First-principles data

Bi2BaB4O10 [P21/c, no. 14], Pb_Bi center, site 4e at 0.27 0.65 0.63 by HSE06 -> donor level (+/0) above E_v 0.89 eV, donor level (+/0) below E_c 3.81 eV, acceptor level (0/−) above E_v 1.18 eV, acceptor level (0/−) below E_c 3.52 eV
CaCl2·2H2O [Pbcn, no. 60] by r2SCAN+rVV10 -> monolayer electron affinity 1.72 eV, layer thickness d (between outermost atomic centres) 3.39 angstrom, basal spacing of the crystal 5.91 angstrom, shortest interlayer contact 2.22 angstrom